Computed values

Formula	Symmetry	System	Method	Result	experiment
CdZn2O3 (010) surface	Imm2, No. 44	20.0 Å thick film	PBEsol	mean distance to the nearest neighbour 1.984 Å; distance between the film's outermost nuclei 18.70 Å; shortest distance between two atoms 1.858 Å	-
rock salt AgCl	-	-	PBEsol	lattice constant a 5.444 Å; density 5.899 g/cm³; mean distance to the nearest neighbour 2.722 Å; mean distance from Ag to its 6 nearest neighbours 2.722 Å	a = 5.55 Å (298 K), density 5.56 g/cm³ (face centered cubic)
Ta2WMoSi8	Cmm2	(010) surface, 4.0 Å film	PBEsol	calculated band gap 0.0 eV	-
In2CS (11-20) surface	R3m, No. 160	5.8 Å thick film	WC	calculated band gap 0.4 eV	-